Calculated properties

| Formula | Functional | Remark | Ed (hopping, easiest direction) [eV] | ΔE_hop, second easiest direction [eV] | Ea for exchange with a surface atom [eV] |
|---|---|---|---|---|---|
| lead adatom on copper (110) | RPBE | the same calculation in r2SCAN+rVV10 missed its lab check on barriers | 0.175 | 0.891 | 0.363 |